First-principles data

Task: estimate the r2SCAN result for Ru-substituting Al at the [001] symmetric tilt Σ5 (310) grain boundary in CsCl-type RuAl (lowest-energy site, one antisite per 0.84 nm²).
Answer: shortest Al-Ru bond length at the antisite atom 2.43 Å, distance from the Al antisite atom to the nearest other Al atom 2.49 Å and atomic volume of the Al antisite from Voronoi tessellation 15.7 Å^3